Simulation summary

Compound; Symmetry; Case; Method; Remark; Result
InGaZnO4 (R3m) with Lu on 25% of the Zn sites (3.1×10²¹ cm⁻³); -; crystal with Ga and Zn in separate layers, periodic array of neutral dopants, at the undoped r2SCAN lattice, no spin-orbit coupling; r²SCAN; the same calculation in HSE06 missed its lab check; "calculated carrier-induced bandgap shift at matched electron density (undoped host, uniform neutralising background) -0.003 eV; absorption-edge blueshift for the pristine host with as many added electrons and a uniform compensating background 1.999 eV; optical mass of the pristine host at the same free-electron density with compensating jellium 0.656 m_0; unscreened Drude plasma energy with the dopants replaced by jellium at the same free-electron density 2.54 eV"
SiHF adsorbed on Si-terminated TaSi2(10-12); -; -; rev-vdW-DF2; the surface itself rearranges; "shortest silicon-silicon bond from adsorbate to surface 2.42 Å; shortest Si–Ta bond length between adsorbate and surface 2.57 Å; shortest H–Ta bond length between adsorbate and surface 1.97 Å; fluorine–silicon bond length in the adsorbate 1.61 Å; silicon–hydrogen bond length in the adsorbate 1.62 Å"
gas-phase dissociative electron attachment e⁻ + MoOCl(NEt2) → MoO(NEt2)⁻ + Cl; -; -; ωB97M-V//ωB97X-D3(BJ); "not checked against measurements; a ground state's spin is unsure"; Eth (thermochemical, 0 K) 3.64 eV
δ′-LiAl3; #221; -; PBEsol + Boltzmann transport; the same calculation in r2SCAN missed its lab check; "λ_mfp at 295 K, from ρλ/ρe-ph 17.1 nm; current-weighted average mean free path of electrons at 295 K 18.2 nm"
unimolecular decomposition of TiF2(NH3)(g) to TiF(NH3)(g) and F(g); -; -; r2SCAN-D4//ωB97X-D3(BJ); "not checked against measurements; a ground state's spin is unsure"; energy required to break the bond at T = 0 K 6.62 eV
the gas-phase ion-pair formation e⁻ + HNO → NO⁺ + H⁻ + e⁻; -; -; CCSD(T)//ωB97X-D3(BJ); not checked against measurements; Eth (thermochemical, 0 K) 10.49 eV
gas-phase fragmentation of GaI2⁺ to I⁺ and neutral GaI; -; -; ωB97M-V//ωB97X-D3(BJ); not checked against measurements; dissociation energy D_0 3.83 eV
sapphire (Al2O3); -; Rh_i, spin magnetic moments of 2 and 1 μB in charge states +1 and 0, respectively; r²SCAN; this method missed its lab check; "(0/+) CTL above the VBM 4.83 eV; (0/+) CTL below the CBM 2.32 eV"
3C-SiC (F-43m) with Bi on 6.25% of the Si sites (3.0×10²¹ cm⁻³); -; periodic array of neutral dopants, at the undoped r2SCAN lattice, no spin-orbit coupling; TASK on r2SCAN geometries; not checked against measurements; "VBM energy of the doped crystal relative to the pristine VBM, after alignment at the host cores -0.118 eV; unfolded spectral weight of the valence band maximum 91 %; projection of the VBM state onto Bi 3.3 %; conduction-band shift ΔEc relative to the undoped crystal, aligned at the host cores -0.113 eV; retained spectral weight at the conduction band minimum (CBM) 93 %; Bi contribution to the conduction band minimum 9.4 %"
gas-phase dissociation As(iPr)Cl2⁻ → AsCl2⁻ + iPr; -; -; ωB97M-V//ωB97X-D3(BJ); "not checked against measurements; a ground state's spin is unsure"; dissociation energy D_0 2.15 eV
Mg in place of one Mo atom 4.4 Å below the Mo(110) surface; -; -; RPBE on rescaled rev-vdW-DF2 geometries; the same calculation in rev-vdW-DF2 missed its lab check on pure metals; Mg_Mo defect formation energy with chemical potentials from solid Mg and solid Mo 0.75 eV
methyl-terminated amorphous SiO2 with residual OH (2.8 Si-CH3 and 1.4 OH per nm²), a model of SiOCH; -; "reaction [C4H10O3Si]H* + Ru(EtCp)2 → [C4H10O3Si]Ru(EtCp)* + EtCpH (Ru(EtCp)2 = bis(ethylcyclopentadienyl)ruthenium) at a full inhibitor layer of butyltrihydroxysilane (bound by Si(nBu)(OH)3 → SiC4H11O3* + H*; 2.8 per nm²), surface cell area 1.45 nm²"; ωB97M-V//r2SCAN+rVV10; "not checked against measurements; one patch of a glass that a learned potential made; the slab may have a lower form"; "TS energy relative to separated reactants 1.83 eV; transition-state energy relative to the adsorbed state 2.74 eV; reaction energy to the adsorbed products, relative to the separated reactants 0.72 eV; E(separated products) − E(separated reactants) 2.10 eV"
Si0.5Ge0.5(100)-(2×1), with one Cl on each dimer atom, after adsorbing 1.6 O per nm²; -; removal of one surface atom as SiO(g), 1.23 nm² cell; r2SCAN+rVV10; "not checked against measurements; a rebuilt layer, which a real surface needn't reach; an upper bound; one random arrangement of the alloy"; lowest removal energy found among the sites, with any ligands supplied by the surface 4.83 eV
Ge(001)-2x1:Cl; -; "reaction SiH4(g) + Cl* → H* + SiH3Cl(g) (exchange with a surface group; the two bonds swap partners) at a surface Sn atom next to Ge, 2.56 nm² supercell"; HSE06-D3(BJ)//r2SCAN+rVV10; not checked against measurements; "forward reaction barrier from the adsorbed state 1.26 eV; transition state energy with respect to the isolated reactants 1.03 eV; activation energy of the reverse reaction starting from the adsorbed products 1.26 eV; overall activation energy, largest rise from any state to a later one, with desorption included 1.26 eV"
monoclinic HfO2; -; As_Hf, spin magnetic moments of 0 and 1 μB in charge states -3 and -4, respectively; r²SCAN; "one charge is never the lowest (negative U); the same atoms are lower as another defect; a lower electronic state was found; it has rearranged away from the named sites; one vibration describes it poorly; one charge would lose its carrier to a band; such values missed their lab check"; "mean number of phonons emitted (Huang–Rhys factor) on relaxing in charge state -3 from the charge -4 geometry 95; ħΩ (charge -3, -3/-4 configuration coordinate) 27 meV; ħΩ (charge -4, -3/-4 configuration coordinate) 27 meV"
gas-phase reaction AlMe2(acac) → AlMe(acac) + Me; -; acac: acetylacetonato; r2SCAN-D4//PBE0-D3(BJ); not checked against measurements; bond dissociation enthalpy at 298 K 341.3 kJ/mol
a free-standing (011) film of 8 cation layers cut from polar orthorhombic (Pca21) Hf0.5Zr0.5O2; -; polar axis c, Hf and Zr in alternate planes, with 1 × (O replaced by NH) on each face per 37 Å² cell, faces named by its polarization as cut; r2SCAN+rVV10; "not checked against measurements; the film left that phase as it relaxed, and what it became depends on the search"; "average bond distance in metal layer 7 counting from the positively polarised surface 2.144 Å; average bond distance in metal layer 8 counting from the positively polarised surface 2.120 Å"
the aqueous equilibrium [Ru(OH)4(H2O)2] + H2O2 ⇌ [Ru(HO2)(OH)3(H2O)2] + H2O; -; ligand, in any protonation state: peroxide; PBE0-D3(BJ)/SMD//B3LYP-D4 with no outer waters; not checked against measurements, and ωB97M-V/SMD's mean absolute error on binding constants is 8.1 log units; logarithm of the equilibrium constant (log_10 K) at 25 °C 5.0
subsurface nitrogen occupying an interstitial position in Rh(110); -; N areal density 1.6 nm⁻², energetically preferred site between 2.15 and 4.3 Å deep; rev-vdW-DF2; -; "N height above the topmost atoms of the clean surface -3.87 Å; shortest N–Rh distance 1.99 Å; N Bader charge -0.83 e"
Si-terminated bare CoSi2(111) surface (outermost trilayer Si-Co-Si); -; "surface Si atom (bonded to 3 Co and 3 Si, and to F of the adsorbate; 0.1 Å below the adsorbate-free surface's top heavy atom) beside adsorbed atomic F, coverage = 0.91/nm2"; RPBE ΔSCF on r2SCAN+rVV10 geometries; its lab check passed, but had no case like this; "binding energy of the Si 2p3/2 photoemission line (zero at the Fermi level, calibrated using one measured line) 99.81 eV; Si 2p3/2 binding energy shift relative to the substrate peak 0.31 eV"
Ir; Fm-3m; slip by 1/6[11-2] on (111); r²SCAN; not checked against measurements; "unstable stacking fault energy γ_usf with relaxation only normal to the slip plane 730 mJ/m²; normalised shear displacement at the peak of the γ-line, out-of-plane relaxation only 0.58; τ_max (relaxed only along the normal) 12.98 GPa; γ-surface energy at the full slip vector, atoms relaxed only perpendicular to the slip plane 438 mJ/m²"
amorphous indium zinc oxide with an atomic In:Zn ratio of 1:3; -; "O atom (bonded to 2 In and 2 Zn; 2.77 Å from the defect) at an O vacancy holding two H (charge 0; as two H on metals; the missing O was bonded to 1 In and 3 Zn; nearest metals Zn at 1.9 Å, Zn at 2.1 Å, Zn at 2.2 Å, In at 2.3 Å and Zn at 3.0 Å)"; r²SCAN; "such values missed their lab check; a learned potential made the glass"; "¹⁷O C_Q 1.76 MHz; ηQ 0.65"
RhSi; #62; H_i, other low-energy H position, 2 Rh + 2 Si coordination, distance to nearest ideal Rh site 1.55 Å; RPBE on rescaled r2SCAN geometries; not checked against measurements; energy above the r2SCAN ground-state configuration (H coordinated by 3 Rh and 3 Si, ZPE not included) 0.11 eV
reaction Cu(dmap)2* → Cu(CH3N(CH3)CH2CH(CH2)O)(dmap)* + H* on Al-terminated θ-CuAl2(001) precovered with 15.9 Al per nm²; -; 1.83 nm² cell, dmap: 1-dimethylamino-2-propoxide; harmonic transition-state theory on r2SCAN+rVV10//rev-vdW-DF2; "the same calculation in rev-vdW-DF2 missed its lab check on clean surfaces' barriers; an adsorbed state may be short-lived; the surface itself rearranges; only an estimate, as no saddle converged; may be too fast, as any rise to the separated fragments isn't counted"; "200 °C forward rate constant, log10(k/s⁻¹) -9.3; 300 °C forward rate constant, log10(k/s⁻¹) -5.8; 400 °C forward rate constant, log10(k/s⁻¹) -3.2"
4H-SiC; -; Pd_Si, Si(h) site, total magnetization 1 μ_B (q = +1) and 2 μ_B (q = 0); r²SCAN; this method missed its lab check; "(0/+) CTL above the VBM 0.68 eV; (0/+) CTL below the CBM 1.92 eV"
reaction Ti(N(CH3)2)Cl2* → Ti(N(CH3)2)Cl* + Cl* on Al-terminated Al3Ti(110); -; -; r2SCAN+rVV10//rev-vdW-DF2; "this method puts whole depositions too far uphill; may include the slab's own magnetism; the program warned about an electronic state"; energy of reaction with all species adsorbed separately 0.26 eV
tetragonal (P42/nmc) ZrO2 co-doped with 3.12 at.% In and 3.12 at.% Nb (cation basis); -; unstressed, disorder represented by a single Zr30InNbO64 quasirandom cell; r2SCAN+rVV10; this method missed its lab check; ΔE relative to the polar Pca2_1 phase 25.7 meV per formula unit
γ-InSe; R3m; interstitial C; r2SCAN+rVV10 with HSE06 band edges; "a further charge may be stable; a lower state may be missing; a charge may not be stable"; "most positive stable charge state 1 e; minimum stable charge q_min 0.00 e"
InGaZnO4; P2/m; S on O's site, with its cations ordered, on the O site with 2 Ga + 2 Zn neighbours at a mean 2.03 Å, net spin 0 μB at charge +2 and 1 μB at charge +1, in a metastable form at charge +2; HSE; one charge is never the lowest (negative U); "(+/2+) CTL above the VBM 0.98 eV; (+/2+) CTL below the CBM 2.04 eV"
Ti(CH3)2Cp2 adsorbed on Si-terminated C54-TiSi2(111); -; -; rev-vdW-DF2; this method missed its lab check on binding energies; "Gibbs adsorption energy within the harmonic approximation at 200 °C and 10 Pa 0.66 eV; Gibbs adsorption energy within the harmonic approximation at 300 °C and 10 Pa 0.93 eV; Gibbs adsorption energy within the harmonic approximation at 400 °C and 10 Pa 1.19 eV"
Ag2LaSi2; #139; crystal structure from r2SCAN; LAK + Boltzmann transport with a constant relaxation time; the same calculation in r2SCAN missed its lab check on Hall coefficients for a constant mean free path; "ordinary RH at 295 K (H ∥ a, low-field limit, negative if electron-like) 2.26 ×10⁻¹⁰ m³/C; low-field ordinary Hall coefficient RH at 295 K for B ∥ c -0.158 ×10⁻¹⁰ m³/C; orientation-averaged normal Hall coefficient at 295 K (low field, negative for n-type conduction) 1.45 ×10⁻¹⁰ m³/C"
transition state of the gas-phase protolysis MnCp2 + N2H4 → Mn(NH2NH)Cp + CpH; -; sextet path; ωB97X-D3(BJ); -; "absolute value of the imaginary frequency 785 cm^-1; sum of Hirshfeld charges on the atoms of the first reactant 0.03 e; α minus β electron population on the first reactant's atoms 4.85"